(100)-oriented Sn2MnTe4 surface (C2/m), 20.3 Å thick film
functional: r²SCAN
electronic DOS in a window of about ±0.2 eV centered on the Fermi energy: 0.451 states/eV per atom
spin polarization P close to the Fermi level: 11.89 %
maximum local spin moment: 4.028 μB

BaPd8P2 (C2/m)
functional: PBEsol
lowest optical phonon frequency at Γ (imaginary shown as negative): 70.24 cm^-1

FeNi5P (P4/mmm)
functional: WC
electronic DOS in a window of about ±0.4 eV centered on the Fermi energy: 0.620 states/eV per atom
spin polarization P close to the Fermi level: -32.89 %
maximum local spin moment: 3.058 μB

(110)-oriented Mg3Pd2In surface (P4/mmm), 4.4 Å thick film
functional: r²SCAN
vacuum work function: 4.0 eV

VCoAs, (110) film, about 8 Å thick (on the ordered crystal's own axes), with Fe for the outermost Co
functional: PBEsol
vacuum work function: 4.6 eV

ScPd7As2 (I4/mmm), neutral As vacancy defect (Vac_As), supercell size: 30 atoms
functional: PBEsol
electronic DOS in a window of about ±0.4 eV centered on the Fermi energy: 0.347 states/eV per atom

Zr3Mo3N4 (R32), Zr-site Ta (Ta_Zr), sublattice concentration 1/12
functional: r²SCAN
electronic DOS in a window of about ±0.4 eV centered on the Fermi energy: 0.493 states/eV per atom

TaNbPt2Si2 (Pmn21)
functional: PBEsol
enthalpy of formation: -0.8 eV/atom

Ca3Mg7Ag4 (C2/m), Mg-site Pb (Pb_Mg) (site 4 of 4), sublattice concentration 1/21
functional: MACE-MPA-0 (machine-learned potential)
ΔE_sub: -0.2 eV

MgZnTe2 (Pnma), neutral Zn vacancy defect (Vac_Zn), relative to the pure elements, supercell of 32 atoms
functional: PET-OMat-S+D3(BJ) (machine-learned potential)
formation enthalpy: 2.0 eV

(100)-oriented MoAl4 surface (I4/m), 9.8 Å thick film
functional: HISS
computed VBM–CBM gap: 0.0 eV

Ba2Sr2Ir2O9 (P-3m1)
functional: PBEsol
remark: doubtful: the cell and its end members may not have kept one structure
energy of mixing ΔE_mix (reference states: Ba4Ir2O9 and Sr4Ir2O9, both in space group P-3m1): 31.96 meV/atom

TaIrSi (Pnma), neutral interstitial C (C_i), supercell size: 24 atoms
functional: r²SCAN
electronic DOS in a window of about ±0.4 eV centered on the Fermi energy: 0.308 states/eV per atom

(10-10)-oriented Sc3PtZn3Si2 surface (P-62m), 22.5 Å thick film
functional: PBEsol
vacuum work function: 3.4 eV

α-CdP2, P-site B (B_P) (site 2 of 2), sublattice concentration 1/16
functional: r²SCAN
unit-cell edge length a: 9.766 Å
cell parameter along the b axis: 5.380 Å
unit cell dimension c: 5.214 Å
⟨d⟩ from the doped site to its 2 NNs: 1.884 Å
lattice volume change on a per-atom basis: -2.528 %

(11-20)-oriented HfTi3Bi2P2 surface (P3m1), 5.5 Å thick film
functional: PBEsol
vacuum work function: 4.3 eV

Ti4Ga2AlGe5 (C2)
functional: PBEsol
electronic DOS in a window of about ±0.4 eV centered on the Fermi energy: 0.454 states/eV per atom

Rb2AgBr3Cl (Amm2), neutral Ag vacancy, 28-atom cell
functional: AM05
electronic DOS in a window of about ±0.4 eV centered on the Fermi energy: 0.530 states/eV per atom

Ta3W5C3N5 (Pm), neutral N vacancy defect (Vac_N) (site 3 of 5), supercell size: 32 atoms
functional: TM
electronic DOS in a window of about ±0.4 eV centered on the Fermi energy: 0.420 states/eV per atom

Ni3Zn (Pm-3m)
functional: MACE-MPA-0 (machine-learned potential)
mean atomic volume: 11 Å³/atom

(010)-oriented RbNa5As2 surface (Immm), 13.4 Å thick film
functional: sX-LDA
computed VBM–CBM gap: 0.3 eV

BaO3 (Aea2), P substituting for O (5-fold site), 16.7% P
functional: LDA
remark: doubtful
computed widest DOS gap near the Fermi level E_F: 0.910 eV

(100)-oriented CaMgGe surface (P4/nmm), 13.1 Å thick film
functional: HSE06
computed VBM–CBM gap: 0.5 eV

Co3CuAl4 (P4/mmm), neutral Al vacancy defect (Vac_Al) (13-fold site), supercell size: 32 atoms
functional: HSEsol
electronic DOS in a window of about ±0.4 eV centered on the Fermi energy: 0.191 states/eV per atom